We ran r2SCAN+rVV10 on ZrO₂, polar orthorhombic phase (Pca21) (pinned to the (101) surface mesh of the polar phase at 0% biaxial strain, own lowest-energy film orientation) (remark: not checked against measurements) and found that its energy relative to the polar Pca21 film is 0.0 meV per formula unit.